Relaxed structures from a DFT study of these cases:
- an N vacancy with added 2 H near the interface of Al2O3 on GaN(0001)
- an N vacancy near the interface of Al2O3 on GaN(0001)

They can include metastable forms and reference structures, such as a clean host or a free molecule. Learned potentials proposed many of the starting structures, and made any amorphous part.

A periodic cell (Al52Ga75H6N74O79, charge +1), relaxed in r2SCAN:
286
Lattice="11.4785 0 0 -0.4415 11.47 0 -0.3313 -0.3754 23.6772" pbc="T T T"
N 7.864 5.502 0.044
N 0.795 10.102 0.029
N 8.744 2.466 0.115
N 2.529 4.013 0.083
N 10.955 4.795 0.126
N 6.544 0.183 0.232
N 0.338 1.699 0.192
N 4.757 6.268 0.164
N 1.689 7.074 0.247
N 6.966 8.558 0.153
N 3.911 9.378 0.18
N 10.042 7.838 0.287
N 9.157 10.895 0.286
Ga 5.163 1.492 0.671
Ga 2.161 2.201 0.696
Ga 7.357 3.744 0.675
Ga 4.318 4.475 0.745
Ga 2.548 10.636 0.732
Ga 8.304 0.74 0.85
Ga 10.477 3.018 0.767
Ga 1.227 5.253 0.79
Ga 9.577 6.011 0.799
Ga 6.561 6.755 0.77
Ga 3.497 7.585 0.793
Ga 0.338 8.373 0.809
Ga 5.676 9.838 0.817
Ga 10.967 11.348 0.791
Ga 8.686 9.09 0.882
N 5.19 1.454 2.667
N 2.114 2.213 2.674
N 10.507 2.986 2.727
N 7.4 3.737 2.684
N 4.314 4.499 2.715
N 1.236 5.284 2.744
N 6.54 6.792 2.737
N 3.465 7.582 2.73
N 0.347 8.358 2.742
N 2.546 10.636 2.701
N 10.955 11.392 2.737
N 8.295 0.703 2.78
N 9.619 6.022 2.757
N 8.728 9.098 2.809
N 5.662 9.868 2.757
Ga 3.438 0.947 3.336
Ga 5.645 3.224 3.335
Ga 2.557 3.984 3.335
Ga 4.771 6.281 3.348
Ga 1.69 7.095 3.315
Ga 6.515 0.197 3.362
Ga 0.355 1.708 3.356
Ga 8.731 2.493 3.371
Ga 10.947 4.76 3.372
Ga 7.848 5.505 3.364
Ga 10.063 7.812 3.38
Ga 6.962 8.576 3.4
Ga 3.882 9.377 3.352
Ga 0.799 10.133 3.385
Ga 9.183 10.891 3.393
N 1.695 7.134 5.245
N 6.524 0.192 5.315
N 3.424 0.951 5.302
N 0.347 1.701 5.322
N 8.748 2.477 5.333
N 5.64 3.234 5.308
N 2.536 3.998 5.324
N 7.868 5.515 5.327
N 4.766 6.288 5.313
N 10.071 7.802 5.34
N 6.972 8.585 5.348
N 3.883 9.382 5.307
N 0.787 10.13 5.333
N 9.188 10.879 5.346
N 10.976 4.76 5.362
Ga 1.268 5.36 5.799
Ga 5.189 1.449 5.948
Ga 4.309 4.504 5.932
Ga 6.541 6.792 5.947
Ga 3.46 7.596 5.914
Ga 11.389 -0.078 5.989
Ga 8.294 0.681 5.958
Ga 2.099 2.203 5.97
Ga 10.514 2.964 5.986
Ga 7.409 3.737 5.956
Ga 9.63 6.021 5.977
Ga 0.347 8.349 5.951
Ga 8.75 9.087 5.971
Ga 5.648 9.878 5.95
Ga 2.55 10.638 5.96
H 1.465 5.875 7.426
N -0.085 -0.114 7.949
N 8.283 0.634 7.912
N 5.169 1.439 7.9
N 2.085 2.138 7.936
N 10.476 2.885 7.949
N 7.4 3.725 7.912
N 4.24 4.5 7.89
N 9.664 5.97 7.941
N 6.547 6.787 7.897
N 3.475 7.595 7.872
N 0.336 8.328 7.915
N 8.771 9.055 7.924
N 5.646 9.872 7.899
N 2.535 10.605 7.914
Ga 5.623 3.219 8.515
Ga 4.768 6.285 8.496
Ga 1.73 7.192 8.529
Ga 6.98 8.598 8.517
Ga 3.89 9.374 8.539
Ga 6.509 0.185 8.559
Ga 3.432 0.885 8.592
Ga 8.696 2.399 8.557
H 0.995 4.495 8.618
Ga 7.843 5.509 8.573
Ga 10.074 7.763 8.596
Ga 0.787 10.092 8.614
Ga 9.187 10.849 8.581
Ga 0.33 1.632 8.653
Ga 2.615 3.808 8.667
Ga 10.769 4.606 8.722
N 5.629 3.233 10.436
N 4.778 6.293 10.413
N 6.983 8.647 10.447
N 6.479 0.224 10.502
N 3.396 0.894 10.545
N 8.73 2.416 10.494
N 7.806 5.514 10.531
N 1.685 6.97 10.478
N 10.062 7.721 10.543
N 3.846 9.345 10.476
N 9.213 10.86 10.525
N 0.343 1.606 10.647
N 2.621 3.928 10.583
N 0.801 9.985 10.575
N 10.828 4.701 10.652
Ga 1.208 5.167 11.013
Ga 7.391 3.694 11.064
Ga 4.397 4.537 11.11
Ga 6.504 6.855 11.08
Ga 3.486 7.555 11.078
Ga 8.767 9.086 11.098
Ga 5.626 9.9 11.072
Ga 8.268 0.63 11.193
Ga 5.147 1.496 11.177
Ga 10.455 2.865 11.208
Ga 0.331 8.201 11.242
Ga 2.536 10.579 11.219
Ga 2.122 2.156 11.261
Ga 9.509 6.008 11.325
Ga -0.518 11.232 11.309
H 8.299 0.558 12.725
O 1.117 5.016 12.845
O 6.565 7.389 12.836
O 4.792 1.92 12.943
O 7.316 3.351 12.882
O 4.79 4.772 12.936
O 3.853 7.488 12.881
O 9.071 8.941 12.922
O 5.309 9.994 12.879
O 1.821 2.428 13.079
O 10.389 2.974 13.122
O 0.236 7.826 13.138
O -0.256 10.689 13.099
O 2.542 10.827 13.091
O 9.006 6.124 13.158
Al 8.12 7.67 13.678
Al 5.601 3.288 13.761
Al 0.502 3.587 13.82
Al 5.275 8.386 13.816
Al 8.709 2.897 13.92
Al 4.025 6.059 13.928
Al 0.845 6.367 13.948
Al 4.148 10.908 13.952
Al 10.56 9.184 14.084
Al 1.123 11.122 14.313
Al 2.83 2.386 14.562
O 8.649 1.317 14.758
O -0.287 5.221 14.829
O 2.429 6.186 14.773
Al 9.335 5.738 14.936
O 6.957 8.625 14.858
O 5.538 0.469 15.02
O 4.118 3.579 15.001
O 4.233 9.424 14.977
O 5.075 6.868 15.06
O 9.658 7.625 15.105
O 3.053 0.72 15.218
O 0.42 0.768 15.191
O 6.662 2.972 15.23
O 8.976 4.018 15.203
O 0.703 9.6 15.227
O 9.434 10.239 15.218
Al 10.142 0.494 15.379
O 1.355 3.139 15.383
Al 7.026 1.164 15.606
O 7.521 5.945 15.654
Al 7.953 9.642 15.953
Al 6.495 7.321 16.134
Al 7.456 4.223 16.302
Al 4.505 0.837 16.512
Al 2.418 6.493 16.52
Al -0.161 5.065 16.641
O 7.253 11.094 16.575
Al 0.614 1.969 16.653
Al 4.338 3.96 16.732
Al 4.065 9.161 16.67
O 10.317 1.443 16.847
O 0.738 6.505 16.895
O 2.584 8.217 16.854
Al 0.971 9.095 16.894
O 9.726 5.828 16.959
Al 9.62 7.614 17.033
O 7.966 8.268 17.084
O 6.146 1.444 17.217
O 3.805 2.363 17.28
O 5.915 4.526 17.368
O 3.224 5.211 17.419
O 5.323 8.056 17.354
O 10.761 8.912 17.44
O -0.02 3.555 17.518
O 3.978 10.754 17.469
O 8.498 3.825 17.784
Al 9.557 2.466 18.037
Al 7.144 0.376 18.095
O 1.506 1.397 18.126
O 1.552 9.859 18.475
Al 9.055 5.365 18.704
O 8.49 1.198 18.772
Al 3.291 2.322 18.971
O 9.694 7.224 19.003
Al 5.069 7.682 19.071
Al 10.266 9.315 19.122
Al 1.529 -0.019 19.212
Al 5.888 4.641 19.199
O 5.903 10.802 19.263
O -0.633 11.027 19.317
Al 0.306 3.474 19.395
O 2.129 3.68 19.356
Al 2.923 5.323 19.379
O 4.644 6.015 19.427
O 3.744 8.818 19.434
O 8.676 10.129 19.358
Al 4.09 10.659 19.368
O 10.561 2.202 19.512
O 10.703 4.965 19.457
O 1.67 6.646 19.457
O 3.392 0.609 19.605
Al 9.859 0.509 19.688
O 4.802 3.274 19.668
O 7.529 5.214 19.708
Al 1.94 8.45 19.652
Al -0.198 6.672 19.819
O 6.498 8.098 19.94
Al 7.109 9.692 19.872
O 0.11 8.508 20.081
O 1.579 -0.273 21.14
O 6.729 2.086 21.349
O 0.533 3.627 21.32
O 3.04 5.143 21.306
O 3.979 10.631 21.328
O 9.321 0.635 21.421
O 5.804 4.771 21.533
O 2.036 8.655 21.473
O 3.405 2.293 21.557
Al 5.237 2.942 21.551
O 8.959 3.862 21.584
Al 7.6 5.134 21.647
O 10.783 6.325 21.562
O 7.238 9.762 21.642
Al 3.165 0.465 21.675
O 8.018 6.922 21.728
O 4.829 7.646 21.745
O 10.022 9.268 21.741
Al 0.472 9.599 21.76
Al 8.345 2.137 21.899
Al 2.233 3.648 21.867
Al 10.604 4.526 21.916
Al 6.63 8.072 21.889
Al 4.479 5.899 21.976
Al 3.665 9.01 22.001
Al 9.624 7.531 22.138
Al 8.761 10.482 22.144
H -0.016 1.305 22.847
H 6.249 -0.217 22.887
H 1.353 6.72 22.904
N 3.095 0.521 23.653
N 5.264 2.871 23.654

A periodic cell (Al52Ga75H6N74O79, charge +3), relaxed in r2SCAN:
286
Lattice="11.4785 0 0 -0.4415 11.47 0 -0.3313 -0.3754 23.6772" pbc="T T T"
N 7.848 5.491 0.033
N 0.792 10.085 0.036
N 8.726 2.448 0.093
N 2.526 3.995 0.085
N 10.942 4.781 0.126
N 4.753 6.26 0.15
N 6.96 8.551 0.149
N 6.534 0.167 0.221
N 0.332 1.675 0.158
N 3.905 9.362 0.176
N 1.676 7.047 0.32
N 10.031 7.835 0.289
N 9.149 10.888 0.278
Ga 5.158 1.476 0.65
Ga 2.156 2.163 0.647
Ga 7.352 3.729 0.649
Ga 10.46 2.982 0.713
Ga 4.332 4.461 0.703
Ga 2.545 10.619 0.72
Ga 8.291 0.726 0.83
Ga 1.21 5.2 0.764
Ga 9.552 6.01 0.761
Ga 6.556 6.75 0.75
Ga 3.516 7.577 0.768
Ga 0.309 8.378 0.796
Ga 5.671 9.828 0.805
Ga 10.956 11.333 0.776
Ga 8.671 9.091 0.87
N 2.107 2.158 2.631
N 5.183 1.435 2.657
N 10.489 2.933 2.679
N 7.405 3.724 2.668
N 4.343 4.488 2.678
N 9.58 6.031 2.723
N 6.525 6.79 2.724
N 2.538 10.606 2.701
N 10.95 11.367 2.731
N 8.282 0.68 2.766
N 3.458 7.562 2.752
N 0.335 8.337 2.776
N 8.719 9.091 2.803
N 5.647 9.852 2.752
N 1.22 5.235 2.868
Ga 1.685 7.079 3.084
Ga 2.643 3.877 3.248
Ga 3.441 0.913 3.324
Ga 0.35 1.684 3.333
Ga 5.662 3.198 3.314
Ga 10.812 4.706 3.279
Ga 7.817 5.495 3.343
Ga 4.781 6.258 3.339
Ga 6.507 0.18 3.352
Ga 8.712 2.462 3.351
Ga 10.029 7.802 3.377
Ga 6.953 8.57 3.391
Ga 3.88 9.375 3.356
Ga 0.797 10.131 3.392
Ga 9.173 10.882 3.385
N 2.599 3.922 5.245
Ga 1.205 5.148 5.213
N 6.518 0.185 5.308
N 3.424 0.928 5.295
N 0.349 1.698 5.304
N 8.74 2.463 5.318
N 5.648 3.225 5.285
N 10.879 4.722 5.277
N 7.854 5.515 5.306
N 4.77 6.285 5.3
N 10.052 7.804 5.335
N 6.963 8.588 5.341
N 3.87 9.366 5.314
N 0.784 10.111 5.343
N 9.186 10.879 5.341
N 1.658 6.999 5.561
Ga 5.189 1.447 5.939
Ga 7.411 3.733 5.942
Ga 4.337 4.5 5.914
Ga 6.55 6.797 5.944
Ga 11.38 -0.074 5.989
Ga 8.285 0.676 5.954
Ga 2.104 2.175 5.964
Ga 10.498 2.938 5.965
Ga 9.603 6.029 5.956
Ga 3.541 7.601 5.952
Ga 0.269 8.391 5.999
Ga 8.729 9.101 5.975
Ga 5.648 9.883 5.955
Ga 2.547 10.632 5.979
H 1.621 6.714 6.549
N -0.073 -0.085 7.946
N 8.296 0.664 7.907
N 5.172 1.459 7.888
N 2.084 2.235 7.927
N 10.53 2.958 7.931
N 7.42 3.747 7.895
N 4.305 4.532 7.858
N 9.623 6.03 7.911
N 6.542 6.824 7.889
N 3.433 7.581 7.904
N 8.776 9.088 7.924
N 5.638 9.887 7.9
N 2.529 10.638 7.925
N 0.35 8.301 7.954
H 1.389 5.315 8.234
Ga 5.647 3.231 8.508
Ga 4.784 6.31 8.515
Ga 6.984 8.628 8.531
Ga 6.512 0.209 8.562
Ga 3.431 0.937 8.595
Ga 8.712 2.429 8.552
Ga 2.662 3.922 8.604
Ga 7.812 5.537 8.573
Ga 10.058 7.8 8.628
Ga 3.885 9.401 8.561
Ga 0.789 10.117 8.641
Ga 9.194 10.88 8.594
Ga 0.35 1.668 8.66
Ga 10.661 4.678 8.701
Ga 1.736 7.237 8.725
N 5.634 3.266 10.422
N 4.789 6.331 10.422
N 6.49 0.26 10.5
N 3.398 0.936 10.536
N 8.748 2.459 10.477
N 2.604 3.989 10.515
N 7.824 5.541 10.523
N 6.992 8.675 10.454
N 3.857 9.385 10.486
N 9.222 10.892 10.532
N 0.351 1.639 10.635
N 10.877 4.743 10.581
N 1.707 7.044 10.611
N 10.075 7.757 10.562
N 0.804 10.021 10.588
Ga 1.23 5.221 11.04
Ga 7.396 3.723 11.064
Ga 4.401 4.569 11.1
Ga 6.522 6.882 11.099
Ga 3.527 7.608 11.135
Ga 8.768 9.122 11.126
Ga 5.642 9.937 11.085
Ga 8.279 0.672 11.193
Ga 5.152 1.529 11.178
Ga 2.127 2.207 11.238
Ga 10.473 2.901 11.197
Ga 2.541 10.621 11.23
Ga 9.523 6.045 11.331
Ga 0.324 8.263 11.319
Ga -0.513 11.271 11.331
H 8.319 0.619 12.722
O 1.089 5.049 12.847
O 4.779 1.961 12.932
O 7.318 3.37 12.871
O 4.795 4.795 12.919
O 6.601 7.402 12.85
O 3.9 7.52 12.914
O 9.087 8.967 12.939
O 5.335 10.014 12.886
O 1.833 2.479 13.049
O 10.389 3.015 13.097
O -0.241 10.713 13.107
O 2.556 10.836 13.093
O 9.039 6.133 13.154
O 0.23 7.856 13.182
Al 8.153 7.685 13.705
Al 5.606 3.312 13.76
Al 0.502 3.613 13.825
Al 5.314 8.406 13.839
Al 8.709 2.911 13.918
Al 4.054 6.073 13.94
Al 0.85 6.391 13.979
Al 4.16 10.914 13.958
Al 10.572 9.215 14.116
Al 1.139 11.138 14.34
Al 2.846 2.405 14.534
O 8.659 1.329 14.753
O -0.276 5.226 14.841
O 2.452 6.19 14.761
Al 9.349 5.739 14.946
O 6.972 8.638 14.871
O 5.542 0.497 15.007
O 4.128 3.607 14.99
O 4.262 9.441 14.985
O 5.098 6.871 15.08
O 9.645 7.632 15.112
O 3.059 0.736 15.201
O 0.431 0.784 15.208
O 6.674 2.987 15.218
O 8.981 4.028 15.202
O 0.706 9.608 15.238
O 9.445 10.262 15.24
Al 10.154 0.521 15.394
O 1.373 3.149 15.363
Al 7.033 1.179 15.601
O 7.543 5.96 15.667
Al 7.961 9.66 15.966
Al 6.511 7.333 16.153
Al 7.457 4.237 16.298
Al 4.509 0.854 16.503
Al 2.452 6.518 16.505
Al -0.123 5.115 16.65
O 7.249 11.111 16.575
Al 0.632 2.011 16.656
Al 4.331 3.973 16.725
Al 4.088 9.183 16.676
O 10.327 1.512 16.839
O 0.75 6.601 16.818
O 2.622 8.23 16.855
Al 0.971 9.039 16.89
O 9.753 5.836 16.978
Al 9.611 7.619 17.042
O 7.967 8.286 17.102
O 6.146 1.466 17.21
O 3.797 2.375 17.263
O 5.908 4.539 17.36
O 3.204 5.215 17.423
O 5.335 8.07 17.367
O 10.754 8.909 17.444
O 0.067 3.62 17.53
O 3.984 10.775 17.472
O 8.493 3.841 17.784
Al 9.513 2.462 18.047
Al 7.124 0.382 18.092
O 1.521 1.422 18.143
O 1.548 9.844 18.47
Al 9.055 5.37 18.714
O 8.479 1.187 18.774
Al 3.26 2.312 18.944
O 9.689 7.216 19.024
Al 5.067 7.682 19.074
Al 10.274 9.328 19.116
Al 1.534 -0.026 19.199
Al 5.877 4.636 19.187
O 5.902 10.798 19.262
O -0.63 11.041 19.297
Al 0.304 3.473 19.39
O 2.132 3.679 19.4
Al 2.911 5.327 19.375
O 4.633 6.015 19.439
O 1.647 6.645 19.439
O 8.686 10.131 19.382
Al 4.092 10.66 19.367
O 10.547 2.213 19.496
O 10.684 4.956 19.513
O 3.743 8.817 19.451
O 3.388 0.606 19.613
Al 1.936 8.449 19.649
Al 9.861 0.509 19.683
O 4.79 3.269 19.657
O 7.516 5.211 19.709
Al -0.207 6.677 19.839
O 6.499 8.093 19.944
Al 7.111 9.689 19.865
O 0.104 8.517 20.091
O 1.575 -0.288 21.139
O 6.719 2.069 21.328
O 0.521 3.6 21.333
O 3.016 5.158 21.316
O 3.982 10.627 21.332
O 9.328 0.637 21.418
Al 5.229 2.928 21.515
O 5.793 4.756 21.533
O 2.031 8.633 21.48
O 3.405 2.286 21.573
O 8.945 3.857 21.589
Al 7.586 5.127 21.627
O 10.799 6.334 21.591
O 7.233 9.759 21.641
Al 3.164 0.456 21.652
O 8.016 6.913 21.733
O 4.831 7.642 21.749
Al 0.469 9.586 21.747
Al 2.229 3.64 21.831
O 10.024 9.267 21.756
Al 8.334 2.127 21.873
Al 10.594 4.524 21.876
Al 4.476 5.897 21.947
Al 6.629 8.069 21.875
Al 3.664 9.002 21.981
Al 9.618 7.534 22.129
Al 8.757 10.481 22.128
H -0.026 1.266 22.813
H 6.237 -0.238 22.876
H 1.329 6.679 22.972
N 3.095 0.496 23.64
N 5.265 2.851 23.643

A periodic cell (Al52Ga75H6N74O79, charge +3), relaxed in r2SCAN:
286
Lattice="11.4785 0 0 -0.4415 11.47 0 -0.3313 -0.3754 23.6772" pbc="T T T"
N 7.854 5.499 0.038
N 0.797 10.092 0.03
N 8.738 2.46 0.106
N 2.531 4.01 0.073
N 10.952 4.793 0.127
N 6.542 0.174 0.229
N 0.339 1.688 0.174
N 4.753 6.267 0.162
N 6.963 8.556 0.153
N 3.909 9.37 0.18
N 1.686 7.068 0.254
N 10.04 7.841 0.288
N 9.153 10.894 0.282
Ga 5.164 1.484 0.651
Ga 2.166 2.189 0.654
Ga 10.474 3.005 0.73
Ga 7.356 3.739 0.655
Ga 4.325 4.47 0.718
Ga 2.548 10.627 0.721
Ga 8.3 0.735 0.835
Ga 1.23 5.247 0.768
Ga 9.564 6.017 0.769
Ga 6.556 6.755 0.756
Ga 3.494 7.581 0.785
Ga 0.336 8.367 0.803
Ga 5.672 9.832 0.809
Ga 10.966 11.336 0.77
Ga 8.681 9.092 0.87
N 2.124 2.189 2.643
N 5.193 1.442 2.662
N 10.508 2.965 2.705
N 7.407 3.73 2.681
N 4.33 4.493 2.703
N 9.598 6.033 2.734
N 6.534 6.79 2.732
N 3.455 7.571 2.739
N 2.543 10.62 2.702
N 10.954 11.373 2.725
N 8.292 0.696 2.778
N 1.241 5.271 2.76
N 0.348 8.344 2.753
N 8.724 9.098 2.805
N 5.655 9.859 2.759
Ga 6.513 0.185 3.348
Ga 3.445 0.927 3.313
Ga 0.371 1.685 3.302
Ga 8.73 2.482 3.344
Ga 5.655 3.209 3.31
Ga 2.585 3.947 3.265
Ga 10.911 4.758 3.273
Ga 7.836 5.501 3.342
Ga 4.772 6.278 3.331
Ga 1.69 7.095 3.308
Ga 3.878 9.366 3.346
Ga 10.055 7.815 3.362
Ga 6.96 8.571 3.386
Ga 0.798 10.122 3.377
Ga 9.182 10.887 3.376
N 6.526 0.18 5.316
N 3.434 0.93 5.294
N 0.381 1.676 5.278
N 8.777 2.474 5.342
N 5.656 3.22 5.299
N 2.566 3.96 5.29
N 10.937 4.773 5.278
N 7.857 5.508 5.319
N 4.763 6.288 5.306
N 1.675 7.073 5.316
N 10.063 7.811 5.331
N 6.97 8.581 5.343
N 3.867 9.352 5.314
N 0.783 10.105 5.339
N 9.187 10.884 5.343
Ga 1.246 5.268 5.509
Ga 10.577 2.969 5.832
Ga 8.294 0.679 5.935
Ga 5.193 1.438 5.928
Ga 2.119 2.179 5.939
Ga 7.423 3.728 5.928
Ga 4.335 4.503 5.888
Ga 9.608 6.041 5.938
Ga 6.538 6.793 5.937
Ga 3.45 7.569 5.926
Ga 5.637 9.861 5.929
Ga 2.546 10.622 5.95
Ga 11.388 -0.088 5.969
Ga 0.332 8.331 5.962
Ga 8.741 9.096 5.958
N 10.784 3.091 7.833
N -0.096 -0.082 7.941
N 8.254 0.615 7.91
N 5.165 1.443 7.892
N 2.09 2.196 7.92
H 9.772 3.054 7.927
N 7.402 3.727 7.911
N 4.284 4.526 7.852
N 9.62 6.025 7.907
N 6.543 6.792 7.893
N 3.407 7.544 7.889
N 0.33 8.308 7.93
N 8.757 9.09 7.919
N 5.608 9.836 7.886
N 2.516 10.615 7.911
H 1.099 5.362 8.211
Ga 5.594 3.232 8.505
Ga 4.775 6.307 8.507
Ga 6.975 8.602 8.52
Ga 3.853 9.358 8.54
Ga 6.442 0.124 8.553
Ga 3.427 0.89 8.589
Ga 2.732 3.808 8.641
Ga 7.84 5.529 8.584
Ga 10.044 7.808 8.602
Ga 0.772 10.104 8.62
Ga 9.187 10.862 8.602
Ga 0.371 1.636 8.662
Ga 10.884 4.845 8.661
Ga 1.704 7.24 8.667
Ga 8.277 2.268 8.755
N 5.626 3.258 10.424
N 4.78 6.32 10.418
N 6.98 8.67 10.445
N 6.476 0.245 10.493
N 3.387 0.924 10.532
N 8.71 2.435 10.55
N 2.596 3.975 10.518
N 7.82 5.538 10.532
N 10.066 7.751 10.543
N 3.84 9.37 10.47
N 9.205 10.885 10.541
N 0.334 1.634 10.627
N 10.88 4.746 10.569
N 1.693 7.032 10.572
N 0.789 10.015 10.573
Ga 1.229 5.223 11.049
Ga 7.365 3.758 11.115
Ga 4.395 4.569 11.113
Ga 6.51 6.883 11.097
Ga 3.506 7.594 11.121
Ga 8.759 9.103 11.12
Ga 5.618 9.915 11.084
Ga 5.139 1.515 11.18
Ga 2.115 2.185 11.25
Ga 10.474 2.918 11.175
Ga 2.528 10.602 11.225
Ga 8.253 0.607 11.257
Ga 9.525 6.044 11.329
Ga 0.317 8.251 11.301
Ga -0.523 11.256 11.33
H 8.245 0.532 12.778
O 6.589 7.404 12.845
O 4.774 1.955 12.928
O 7.303 3.366 12.895
O 4.787 4.789 12.926
O 1.104 5.045 12.852
O 3.886 7.516 12.9
O 9.077 8.955 12.93
O 5.309 10.017 12.881
O 1.823 2.469 13.05
O 10.379 3.024 13.076
O 9.032 6.127 13.15
O -0.253 10.705 13.101
O 2.54 10.829 13.082
O 0.227 7.844 13.165
Al 8.141 7.678 13.706
Al 5.59 3.299 13.782
Al 0.493 3.615 13.829
Al 5.299 8.412 13.84
Al 8.709 2.917 13.928
Al 4.045 6.079 13.938
Al 0.849 6.391 13.983
Al 4.137 10.925 13.969
Al 10.561 9.201 14.116
Al 1.127 11.126 14.334
Al 2.833 2.393 14.543
O 8.662 1.329 14.742
O -0.277 5.217 14.835
O 2.449 6.192 14.764
O 6.964 8.644 14.863
O 5.546 0.501 15.006
O 4.122 3.59 14.993
Al 9.347 5.744 14.952
O 4.25 9.445 14.986
O 5.093 6.88 15.069
O 9.646 7.636 15.102
O 3.067 0.717 15.184
O 0.427 0.777 15.203
O 6.674 2.984 15.228
O 8.982 4.03 15.205
O 0.696 9.598 15.228
O 9.436 10.258 15.227
Al 10.15 0.514 15.396
O 1.366 3.139 15.361
Al 7.037 1.178 15.608
O 7.534 5.962 15.648
Al 7.955 9.66 15.964
Al 6.506 7.335 16.15
Al 7.454 4.241 16.303
Al 4.517 0.853 16.512
Al 2.443 6.519 16.51
O 7.259 11.118 16.575
Al 0.625 2.004 16.661
Al 4.329 3.971 16.731
Al -0.135 5.112 16.654
Al 4.08 9.183 16.681
O 10.32 1.505 16.837
O 0.739 6.597 16.811
O 2.611 8.233 16.849
Al 0.965 9.049 16.89
O 9.741 5.841 16.958
Al 9.61 7.624 17.051
O 7.961 8.281 17.09
O 6.15 1.463 17.215
O 3.798 2.37 17.263
O 5.909 4.543 17.357
O 3.202 5.215 17.413
O 5.331 8.07 17.36
O 10.747 8.923 17.439
O 0.054 3.608 17.519
O 3.985 10.775 17.471
O 8.495 3.845 17.781
Al 9.523 2.47 18.047
Al 7.134 0.385 18.099
O 1.519 1.413 18.132
O 1.545 9.849 18.465
Al 9.054 5.375 18.712
O 8.484 1.199 18.777
Al 3.274 2.318 18.955
O 9.686 7.222 19.005
Al 5.069 7.687 19.074
Al 10.274 9.339 19.119
Al 1.536 -0.021 19.201
Al 5.88 4.645 19.191
O 5.905 10.803 19.263
O -0.629 11.048 19.304
Al 0.308 3.484 19.391
O 2.135 3.683 19.382
Al 2.916 5.332 19.379
O 4.636 6.019 19.421
O 1.652 6.651 19.43
O 3.743 8.823 19.436
O 8.682 10.139 19.37
Al 4.095 10.663 19.373
O 10.555 2.22 19.496
O 10.696 4.971 19.469
O 3.391 0.609 19.607
Al 1.938 8.454 19.646
Al 9.863 0.519 19.689
O 4.799 3.273 19.653
O 7.52 5.218 19.706
Al -0.207 6.681 19.83
O 6.501 8.099 19.941
Al 7.112 9.694 19.87
O 0.104 8.517 20.082
O 1.58 -0.28 21.136
O 6.724 2.081 21.34
O 0.525 3.623 21.322
O 3.027 5.161 21.306
O 3.982 10.63 21.33
O 9.329 0.643 21.421
Al 5.233 2.938 21.524
O 5.795 4.767 21.53
O 2.034 8.644 21.471
O 3.409 2.293 21.561
O 8.953 3.864 21.585
Al 7.591 5.134 21.633
O 10.786 6.331 21.571
O 7.236 9.764 21.643
Al 3.167 0.462 21.658
O 8.017 6.92 21.731
O 4.831 7.646 21.745
O 10.024 9.273 21.748
Al 2.233 3.65 21.839
Al 0.473 9.594 21.752
Al 8.341 2.137 21.885
Al 10.599 4.529 21.902
Al 6.63 8.073 21.88
Al 4.476 5.902 21.967
Al 3.663 9.007 21.992
Al 9.621 7.538 22.133
Al 8.76 10.486 22.134
H -0.02 1.287 22.829
H 6.248 -0.232 22.884
H 1.351 6.717 22.909
N 3.099 0.51 23.644
N 5.267 2.863 23.653
